First-principles data

According to Boltzmann equation in PET-MAD, on a structure that the potential relaxed and DFT didn't, InCuGe2N4 [I-4] (temperature: 300, grain: 20) (remark: without scattering by electrons; metallic, and in good metals electrons carry most of the heat; the lattice part leaves out scattering by electrons, so may be too high) has a κL along b at 300 K (BTE, MLIP) of 10.86 W/m·K, a lattice thermal conductivity along the c axis at 300 K (BTE, MLIP) of 12.98 W/m·K and a direction-averaged κL for 20 nm grains at 300 K from the phonon BTE with an MLIP of 2.79 W/m·K.
As measured, Fe2O3 (haematite, R-3c) has a thermal conductivity of 12.1 W/(m K) (single crystal, along c, 298 K). At the Boltzmann equation in PET-OMat, on a structure that the potential relaxed and DFT didn't level, Fe2O3 [Imm2] (temperature: 300) (remark: without scattering by spins) shows a κL along b at 300 K (BTE, MLIP) of 3.81 W/m·K and a lattice thermal conductivity along the c axis at 300 K (BTE, MLIP) of 3.98 W/m·K.
According to Boltzmann equation in PET-OMat, on a structure that the potential relaxed and DFT didn't, orthorhombic AlGdO3 (temperature: 300) (remark: without scattering by spins) has a κL along b at 300 K (BTE, MLIP) of 7.42 W/m·K and a lattice thermal conductivity along the c axis at 300 K (BTE, MLIP) of 8.76 W/m·K.
At the Boltzmann equation in PET-OMat, on a structure that the potential relaxed and DFT didn't level, MnCN2 [R-3m] (temperature: 300) (remark: without scattering by spins) shows a κL along b at 300 K (BTE, MLIP) of 7.76 W/m·K and a lattice thermal conductivity along the c axis at 300 K (BTE, MLIP) of 8.37 W/m·K.
According to Boltzmann equation in PET-OMat, on a structure that the potential relaxed and DFT didn't, Cu2La2O5 [P4_2/m] (temperature: 300) (remark: without scattering by spins) has a κL along b at 300 K (BTE, MLIP) of 4.08 W/m·K and a lattice thermal conductivity along the c axis at 300 K (BTE, MLIP) of 4.56 W/m·K.
According to Boltzmann equation in PET-OMat, on a structure that the potential relaxed and DFT didn't, Ni2GeO4 [Pnma] (temperature: 300) (remark: without scattering by spins) has a κL along b at 300 K (BTE, MLIP) of 6.96 W/m·K and a lattice thermal conductivity along the c axis at 300 K (BTE, MLIP) of 9.08 W/m·K.
According to Boltzmann equation in PET-MAD, on a structure that the potential relaxed and DFT didn't, Be4RuSi [F-43m] (temperature: 300) (remark: without scattering by electrons) has a κL along b at 300 K (BTE, MLIP) of 19.57 W/m·K and a lattice thermal conductivity along the c axis at 300 K (BTE, MLIP) of 19.57 W/m·K.
According to Boltzmann equation in PET-MAD, on a structure that the potential relaxed and DFT didn't, MoGeAs [C2/m] (temperature: 300) (remark: without scattering by electrons; metallic, and in good metals electrons carry most of the heat; the lattice part leaves out scattering by electrons, so may be too high) has a κL along b at 300 K (BTE, MLIP) of 12.39 W/m·K and a lattice thermal conductivity along the c axis at 300 K (BTE, MLIP) of 10.55 W/m·K.